Computed values

Within DFT-r2SCAN, BaPdZn3 in Pm-3m, No. 221 is found to have a states at the Fermi level per eV per atom of its element (Ba 5d) of 1.03, a states at the Fermi level per eV per atom of its element (Pd 4d) of 0.12 and a states at the Fermi level per eV per atom of its element (Zn 3d) of 0.004.
Ag2Zn3Al4 in P3m1, No. 156 was studied in DFT-r2SCAN, where its states at the Fermi level per eV per atom of its element (Ag 4d) equals 0.045, its states at the Fermi level per eV per atom of its element (Zn 3d) equals 0.009 and its states at the Fermi level per eV per atom of its element (Al 3p) equals 0.26.
Within DFT-r2SCAN, V2Pd8In in C2/m, No. 12 is found to have a states at the Fermi level per eV per atom of its element (V 3d) of 1.76, a states at the Fermi level per eV per atom of its element (Pd 4d) of 0.40, a states at the Fermi level per eV per atom of its element (In 5s) of 0.099 and a states at the Fermi level per eV per atom of its element (In 5p) of 0.30.
Within DFT-r2SCAN, CaIrPtGe2 in P4/nmm, No. 129 is found to have a states at the Fermi level per eV per atom of its element (Ca 3d) of 0.31, a states at the Fermi level per eV per atom of its element (Ir 5d) of 0.27, a states at the Fermi level per eV per atom of its element (Pt 5d) of 0.29, a states at the Fermi level per eV per atom of its element (Ge 4s) of 0.058 and a states at the Fermi level per eV per atom of its element (Ge 4p) of 0.32.